Task: estimate the PBEsol result for As2PPd8 [C2/m].
Answer: density of states within about 0.4 eV of the Fermi energy 0.355 states/eV per atom, polycrystalline shear modulus in the Voigt-Reuss-Hill approximation 27.32 GPa, E_VRH 77.87 GPa, Poisson's ratio (Voigt–Reuss–Hill average) 0.425, polycrystalline P-wave velocity 4.448 km s⁻¹ and polycrystalline transverse sound velocity 1.605 km s⁻¹

Q: What does r2SCAN give for the neutral point defect V_Y (3-fold site) in GaS3Te4Y8 [R-3m] (32-atom cell)?
A: The density of states within about 0.4 eV of the Fermi energy is 0.355 states/eV per atom.

Task: estimate the optB88-vdW result for the point defect Si_Nb in L12 NbRu3 (12.5% Si).
Answer: density of states within about 0.4 eV of the Fermi energy 1.078 states/eV per atom

Q: What does SOGGA give for the neutral point defect V_Pd (site 1 of 4) in Cu2Pd9Zn [P4/mmm] (48-atom cell)?
A: The density of states within about 0.4 eV of the Fermi energy is 0.944 states/eV per atom.

Task: estimate the r2SCAN result for Zr6FeAs2 [P31m].
Answer: density of states within about 0.4 eV of the Fermi energy 0.868 states/eV per atom

Task: estimate the HSE06 result for the point defect Mg_Mn in AlMn [Pm-3m] (1 in 16).
Answer: density of states within about 0.4 eV of the Fermi energy 0.312 states/eV per atom, spin polarisation near the Fermi level -50.88 % and highest spin moment of any atom 4.038 Bohr magnetons

Task: estimate the PBEsol result for the neutral point defect B_i in C3Ta2Zr [Immm] (30-atom cell).
Answer: density of states within about 0.4 eV of the Fermi energy 0.263 states/eV per atom

Task: estimate the r2SCAN result for the neutral point defect V_C (site 3 of 3) in C3Nb2Ta3Ti [P3m1] (36-atom cell).
Answer: density of states within about 0.4 eV of the Fermi energy 0.469 states/eV per atom

Q: What does PBEsol give for Cu12Pt3Rh [P4/mmm]?
A: The density of states within about 0.4 eV of the Fermi energy is 0.605 states/eV per atom, the polycrystalline shear modulus in the Voigt-Reuss-Hill approximation is 58.68 GPa, the E_VRH is 160.3 GPa, the elastic stiffness constant C11 is 237.3 GPa, the elastic stiffness constant C12 is 181.9 GPa and the elastic stiffness constant C13 is 178.6 GPa.

Task: estimate the OFR2 result for the point defect Ge_Si (site 4 of 5) in Ni4RuSi10 [R-3m] (10% Ge).
Answer: density of states within about 0.4 eV of the Fermi energy 0.279 states/eV per atom

Q: What does r2SCAN give for W substituting for Sc in ScRhAu2 [P4/mmm] (1 in 8)?
A: The density of states within about 0.4 eV of the Fermi energy is 0.414 states/eV per atom.

Q: What does r2SCAN give for BaAu12 [C2/m]?
A: The density of states within about 0.4 eV of the Fermi energy is 0.233 states/eV per atom.

Task: estimate the HSE06 result for Cd3Ga4PtSr2 [P-4m2].
Answer: density of states within about 0.4 eV of the Fermi energy 0.356 states/eV per atom

Q: What does HSE06 give for Co4Fe3Ni [P-4m2]?
A: The density of states within about 0.4 eV of the Fermi energy is 0.358 states/eV per atom, the spin polarisation near the Fermi level is -47.88 % and the highest spin moment of any atom is 3.120 Bohr magnetons.

Q: What does LDA (VWN) give for SZr [P4/nmm]?
A: The density of states within about 0.4 eV of the Fermi energy is 0.613 states/eV per atom.

Task: estimate the MGGAC result for CaMg2NZn [P4/mmm].
Answer: density of states within about 0.4 eV of the Fermi energy 0.418 states/eV per atom

Task: estimate the AM05 result for the point defect Au_Pt in Pt2Si3 [P6_3/mmc] (1 in 16).
Answer: density of states within about 0.4 eV of the Fermi energy 0.294 states/eV per atom

Q: What does PBEsol give for Ge2MoZr2 [P4/mbm]?
A: The density of states within about 0.4 eV of the Fermi energy is 0.386 states/eV per atom, the polycrystalline shear modulus in the Voigt-Reuss-Hill approximation is 96.19 GPa, the E_VRH is 241.9 GPa, the elastic stiffness constant C13 is 103.1 GPa, the elastic stiffness constant C33 is 250.8 GPa and the elastic stiffness constant C44 is 125.6 GPa.

Q: What does PBEsol give for As substituting for S (next to 1 Cu and 3 Ti) in Cu2CoTi3S8 [R-3m] (1 in 16)?
A: The density of states within about 0.4 eV of the Fermi energy is 0.455 states/eV per atom, the total spin magnetic moment of the cell is 0.000 Bohr magnetons and the highest spin moment of any atom is 0.000 Bohr magnetons.

Q: What does r2SCAN+SOC give for Ag7Cu2 [C2/m]?
A: The density of states within about 0.4 eV of the Fermi energy is 0.272 states/eV per atom.

Q: What does PBEsol give for the neutral point defect H_i in In6Zr [Fm-3m] (28-atom cell)?
A: The density of states within about 0.4 eV of the Fermi energy is 0.522 states/eV per atom.

Task: estimate the PBEsol result for the neutral point defect Hf_i in Hf3Mg3Zr [P6_3/m] (28-atom cell).
Answer: density of states within about 0.4 eV of the Fermi energy 0.784 states/eV per atom

Task: estimate the r2SCAN result for a neutral Si-on-Sn antisite (site 5 of 5) in Sn5Ge3Si4 [Pm] (24-atom cell).
Answer: density of states within about 0.4 eV of the Fermi energy 0.067 states/eV per atom

Task: estimate the r2SCAN result for the neutral point defect V_S (site 2 of 2) in S4Se3SiY8 [R-3m] (32-atom cell).
Answer: density of states within about 0.4 eV of the Fermi energy 0.398 states/eV per atom